First-principles data

Compound, Method, Remark, Result
film of P-3m1 MgI2(0001) on Fm-3m ZrO2(111), r²SCAN+rVV10 with HSE06 band edges, -, VBO (MgI2 − ZrO2) 1.18 eV; CBO (MgI2 − ZrO2) 0.321 eV
film of P2/c MgWO4(110) on P42/nmc HfO2(100), r²SCAN+rVV10 with HSE06 band edges, -, VBO (MgWO4 − HfO2) -0.584 eV; CBO (MgWO4 − HfO2) -2.07 eV
film of F-43m BAs(110) on Fd-3m ZnGa2O4(110), r²SCAN+rVV10 with HSE06 band edges, -, VBO (BAs − ZnGa2O4) 3.30 eV; CBO (BAs − ZnGa2O4) 0.639 eV
film of Fm-3m MgO(100) on Fd-3m MgRh2O4(100), r²SCAN+rVV10 with HSE06 band edges, -, VBO (MgO − MgRh2O4) -0.541 eV; CBO (MgO − MgRh2O4) 3.03 eV
film of I41/amd TiO2(101) on Ima2 Ca2Al2O5(010), r²SCAN+rVV10 with HSE06 band edges, -, VBO (TiO2 − Ca2Al2O5) -0.858 eV; CBO (TiO2 − Ca2Al2O5) -2.55 eV
film of I4/mcm RbN3(100) on I-42d CuGaS2(101), r²SCAN+rVV10 with HSE06 band edges, -, VBO (RbN3 − CuGaS2) -1.65 eV; CBO (RbN3 − CuGaS2) 1.72 eV
film of Fd-3m Gd2Ti2O7(110) on Pm-3m KZnF3(110), r²SCAN+rVV10 with HSE06 band edges, 4f levels left out, VBO (Gd2Ti2O7 − KZnF3) 2.08 eV; CBO (Gd2Ti2O7 − KZnF3) 0.189 eV
film of Fm-3m MgO(100) on I-42d ZnSnAs2(100), r²SCAN+rVV10 with HSE06 band edges, -, VBO (MgO − ZnSnAs2) -3.00 eV; CBO (MgO − ZnSnAs2) 3.05 eV
film of I41/amd TiO2(112) on Pnma Bi2S3(100), r²SCAN+rVV10 with HSE06 band edges, -, VBO (TiO2 − Bi2S3) -2.18 eV; CBO (TiO2 − Bi2S3) -0.209 eV
film of Fm-3m LiCl(100) on Pbcn MgNb2O6(110), r²SCAN+rVV10 with HSE06 band edges, -, VBO (LiCl − MgNb2O6) 0.626 eV; CBO (LiCl − MgNb2O6) 3.34 eV
film of Fm-3m RbBr(100) on R-3c IrF3(10-11), r²SCAN+rVV10 with HSE06 band edges, -, VBO (RbBr − IrF3) -1.98 eV; CBO (RbBr − IrF3) 0.145 eV
film of C2/m Al2O3(100) on P42/nmc ZrO2(001), r²SCAN+rVV10 with HSE06 band edges, -, VBO (Al2O3 − ZrO2) 1.52 eV; CBO (Al2O3 − ZrO2) 2.47 eV
film of Fm-3m Rb2Te(111) on P-3m1 SrMg2N2(0001), r²SCAN+rVV10 with HSE06 band edges, -, VBO (Rb2Te − SrMg2N2) -1.38 eV; CBO (Rb2Te − SrMg2N2) -1.80 eV
film of F-43m CdTe(111)B on P63/mmc WS2(0001), r²SCAN+rVV10 with HSE06 band edges, -, VBO (CdTe − WS2) -0.513 eV; CBO (CdTe − WS2) -0.726 eV
"film of P-3m1 Pr2O2S(0001) on Pnma PbBr2(100), lattice match 3", r²SCAN+rVV10 with HSE06 band edges, 4f levels left out, VBO (Pr2O2S − PbBr2) 1.53 eV; CBO (Pr2O2S − PbBr2) 1.89 eV
film of R-3c LaAlO3(10-14) on F-43m SiGe(110), r²SCAN+rVV10 with HSE06 band edges, -, VBO (LaAlO3 − SiGe) -4.79 eV; CBO (LaAlO3 − SiGe) -0.552 eV
"film of Pm-3m SrTiO3(100) on P-4m2 InGaP2(001) [zincblende (100)], lattice match 4", r²SCAN+rVV10 with HSE06 band edges, -, VBO (SrTiO3 − InGaP2) -2.18 eV; CBO (SrTiO3 − InGaP2) -0.625 eV
"film of R-3c AlF3(0001) on Fdd2 PtF4(010), lattice match 2", r²SCAN+rVV10 with HSE06 band edges, -, VBO (AlF3 − PtF4) -2.33 eV; CBO (AlF3 − PtF4) 5.12 eV
I4/mcm Ba3TiS5(001) on Pm-3m SrTiO3(100), r²SCAN+rVV10 with HSE06 band edges, -, VBO (Ba3TiS5 − SrTiO3) 2.14 eV; CBO (Ba3TiS5 − SrTiO3) 1.01 eV
"Fm-3m MgO(100) on F-43m CdTe(110), fit 2", r²SCAN+rVV10 with HSE06 band edges, -, VBO (MgO − CdTe) -1.13 eV; CBO (MgO − CdTe) 4.28 eV
Pnma CaTiO3(010) on I4/mmm BaO2(001), r²SCAN+rVV10 with HSE06 band edges, -, VBO (CaTiO3 − BaO2) -0.878 eV; CBO (CaTiO3 − BaO2) -0.808 eV
P42/mnm TiO2(101) on P63/m PrBr3(10-10), r²SCAN+rVV10 with HSE06 band edges, 4f levels left out, VBO (TiO2 − PrBr3) -0.0577 eV; CBO (TiO2 − PrBr3) -0.993 eV
Fm-3m Xe(111) on F-43m ZnS(110), r²SCAN+rVV10 with HSE06 band edges, -, VBO (Xe − ZnS) -1.41 eV; CBO (Xe − ZnS) 2.15 eV
"film of P42/nmc ZrO2(001) on F-43m BN(100), lattice match 2", r²SCAN+rVV10 with HSE06 band edges, -, VBO (ZrO2 − BN) -2.18 eV; CBO (ZrO2 − BN) -2.28 eV